Simulation summary

BLYP run on InSb₂Se, neutral Se-on-In antisite in a sheet, 36-atom supercell, referenced to the pure elements (remark: doubtful: it includes the strain energy of another functional's geometry) finished: E_form = 1.47 eV
HSE06 run on (112̄0)-oriented ordered Sc₂In₀.₅Al₀.₅ surface in P6̄m2, #187, d_slab = 7.4 Å (remark: doubtful: it includes the strain energy of another functional's geometry) finished: specific surface energy = 1.27 J/m^2
HSE06 run on ZrTe, 2D sheet (remark: doubtful) finished: E_vac − E_CBM = 3.63 eV
r2SCAN run on Sc₂ZrPd in P4/mmm, #123 finished: formation energy from the elements = -0.46 eV/atom
BEEF-vdW run on Co₃PtNi₂, film, in (100) orientation,, approximately 11 Å thick, indexed in the ordered unit cell, with Fe on the outermost Ni sites finished: near-Fermi-level density of states (DOS, window half-width ≈ 0.2 eV) = 1.156 states/eV per atom, near-E_F spin polarization = -70.76 %, highest spin magnetic moment among all atomic sites = 2.906 μB
HSE06 run on ZnIn₂ in Fm3̄m, #225, Cd-for-In substitution, 1 of 16 replaced finished: substitution energy E_sub = 0.01 eV
PBEsol run on Ru3Ir2NiAl2, (110) film, about 8 Å thick (on the ordered crystal's own axes), with Cu for the outermost Al finished: average distance from each atom to its closest neighbor = 2.498 angstrom, distance between the outermost atomic planes = 5.777 angstrom, distance from a substituted site to the nearest host atom in the film = 2.444 angstrom
LDA run on In6NPAs4 in Pm, neutral Cu interstitial, 24-atom cell, from the pure elements (remark: doubtful: it includes the strain energy of another functional's geometry) finished: E_form = 0.73 eV
HSE06 run on Ca₃AsClBr₂ in P4/mmm, #123, Ge-for-As substitution, 1 of 4 replaced (remark: doubtful: it includes the strain energy of another functional's geometry) finished: substitution energy E_sub = 3.00 eV
r2SCAN run on La2OS2 in Ibam, neutral S vacancy, 30-atom cell finished: avg. 1NN radial relaxation around the defect (+ outward, − inward) = 0.013 angstrom, greatest distance moved by any host atom = 0.184 angstrom
rMS-RPBEl run on HfTi₄C₂N₃ in R3m, #160, S-for-C substitution (next to 6 Ti), 1 of 8 replaced finished: near-Fermi-level density of states (DOS, window half-width ≈ 0.4 eV) = 0.331 states/eV per atom
r²SCAN+D3(BJ) run on ordered In₀.₅Ga₀.₅Se in P3m1, #156, 2D sheet, thickness 1 layer (remark: doubtful) finished: E_vac − E_CBM = 4.04 eV
MS-PBEl run on (101̄1)-oriented CaMg₃ surface in P6₃/mmc, #194, d_slab = 3.9 Å (remark: doubtful: it includes the strain energy of another functional's geometry) finished: specific surface energy = 0.64 J/m^2
r2SCAN run on La₂Sb₄O₈BrCl in I4/mmm, #139 finished: formation energy from the elements = -2.16 eV/atom
HSE06 run on SrCoO₆At in P312, #149, neutral H interstitial defect, simulation box of 27 atoms finished: calculated largest energy gap near the Fermi level = 1.738 eV, calculated ε(lowest unoccupied) − ε(highest occupied) = 1.738 eV, total magnetic moment per cell = 1 μB
MACE-MPA-0 (machine-learned potential) run on Fe₄CoPt₂Ni in P4mm, #99 finished: arithmetic mean of the Voigt and Reuss shear moduli = 77.08 GPa, VRH-averaged elastic modulus E = 204.3 GPa, second-order elastic constant C11 = 317.3 GPa, second-order elastic constant C12 = 88.99 GPa, second-order elastic constant C13 = 175.2 GPa, second-order elastic constant C33 = 239.7 GPa
PBEsol run on Mo in Im3̄m, #229, substitutional Si impurity, 1 of 32 replaced (remark: doubtful) finished: substitution energy E_sub = -0.74 eV
SevenNet-0 (machine-learned potential) run on TaRuCoZn in F4̄3m, #216 finished: bulk modulus = 204 GPa
r²SCAN+SOC run on CaIr₂Ge₂ in I4/mmm, #139, neutral Ca vacancy, simulation box of 25 atoms finished: near-Fermi-level density of states (DOS, window half-width ≈ 0.4 eV) = 0.333 states/eV per atom
HSEsol run on (100)-oriented VCu₃O₆ surface in Cmc2₁, #36, d_slab = 7.9 Å finished: E_vac − E_CBM = 6.03 eV
PBEsol run on (110)-oriented Ti₄TaAl₅ surface in P2/m, #10, d_slab = 5.2 Å finished: near-Fermi-level density of states (DOS, window half-width ≈ 0.2 eV) = 1.354 states/eV per atom
LDA run on Ag4Al3 in P1, neutral B interstitial, 28-atom cell finished: near-Fermi-level density of states (DOS, window half-width ≈ 0.4 eV) = 0.287 states/eV per atom
SevenNet-0 (machine-learned potential) run on In8P3As5 in P3m1, Al substituting for In (site 3 of 8), 1 in 24 finished: substitution energy E_sub = -0.61 eV
r2SCAN run on (100)-oriented BaY₂NiO₅ surface in Immm, #71, d_slab = 7.5 Å (remark: not the ground state; doubtful: two programs disagree under PBEsol) finished: ionization potential = 3.72 eV